r²SCAN+U run on Mg3V4(PO4)6 [P-1] finished: modulus of rigidity = 69 GPa, elastic modulus (E) = 177 GPa
DFT (r2SCAN) run on intermetallic HfMoAl [Amm2] finished: modulus of rigidity = 71 GPa, elastic modulus (E) = 186 GPa
r²SCAN+rVV10 run on calcium palladium oxide Ca4PdO6 [R-3c] finished: modulus of rigidity = 64 GPa, elastic modulus (E) = 163 GPa
r²SCAN+rVV10 run on magnesium indium gallium sulfide MgInGaS4 [I-4] finished: modulus of rigidity = 21 GPa, elastic modulus (E) = 54 GPa
DFT (r2SCAN) run on rubidium copper manganese sulfide RbCuMnS2 [I-4m2] finished: modulus of rigidity = 22 GPa, elastic modulus (E) = 56 GPa
r²SCAN+rVV10 run on Sc3PbN [Pm-3m], no spin finished: modulus of rigidity = 78.8 GPa, elastic modulus (E) = 192 GPa
DFT (r2SCAN) run on niobium molybdenum tin silicide Nb3Mo3SnSi [R3] finished: modulus of rigidity = 111 GPa, elastic modulus (E) = 285 GPa
DFT (r2SCAN) run on Pd5Ag2Sb [I4/mmm] finished: modulus of rigidity = 41 GPa, elastic modulus (E) = 111 GPa
DFT (r2SCAN) run on intermetallic Rh4Zn3Sn [P4/mmm] finished: modulus of rigidity = 87 GPa, elastic modulus (E) = 227 GPa
DFT (r2SCAN) run on yttrium silver oxide YAgO2 [P6_3/mmc] finished: modulus of rigidity = 31 GPa, elastic modulus (E) = 84 GPa
DFT (r2SCAN) run on scandium indium oxide Sc2InO [Cmcm] finished: modulus of rigidity = 46 GPa, elastic modulus (E) = 120 GPa
r²SCAN+rVV10 run on tin vanadium oxide SnV4O12 [P-1] finished: modulus of rigidity = 54 GPa, elastic modulus (E) = 134 GPa
DFT (r2SCAN) run on nickel boride Ni2B [I4/mcm] finished: modulus of rigidity = 114 GPa, elastic modulus (E) = 300 GPa
r²SCAN+rVV10 run on zirconium cobalt germanide ZrCoGe2 [P4/nmm] finished: modulus of rigidity = 87 GPa, elastic modulus (E) = 211 GPa
DFT (r2SCAN) run on intermetallic Ti2TaTl [P4/mmm] finished: modulus of rigidity = 56 GPa, elastic modulus (E) = 144 GPa
DFT (r2SCAN) run on Dy5Co2Au [I4/mcm] finished: modulus of rigidity = 12 GPa, elastic modulus (E) = 34 GPa
DFT (r2SCAN) run on ordered Mg0.5Cd0.5Se [P-4m2] finished: modulus of rigidity = 16 GPa, elastic modulus (E) = 44 GPa
DFT (r2SCAN) run on copper mercury aluminum selenide CuHg2AlSe4 [I-4] finished: modulus of rigidity = 21 GPa, elastic modulus (E) = 56 GPa
DFT (r2SCAN) run on barium thulium ruthenium oxide Ba3TmRu2O9 [P6_3/mmc] finished: modulus of rigidity = 62 GPa, elastic modulus (E) = 162 GPa
DFT (r2SCAN) run on thorium aluminum hydride Th2AlH4 [I4/mcm] finished: modulus of rigidity = 69 GPa, elastic modulus (E) = 168 GPa
DFT (r2SCAN) run on intermetallic CaAg2Al [Pnma] finished: modulus of rigidity = 26 GPa, elastic modulus (E) = 69 GPa
DFT (r2SCAN) run on silver boride Ag5B3 [I4/mcm] finished: modulus of rigidity = 26 GPa, elastic modulus (E) = 72 GPa
DFT (r2SCAN) run on CaMnF6 [R-3] finished: modulus of rigidity = 18 GPa, elastic modulus (E) = 38 GPa
DFT (r2SCAN) run on ordered Mg0.25Cd0.75Te [I-42m] finished: modulus of rigidity = 14 GPa, elastic modulus (E) = 37 GPa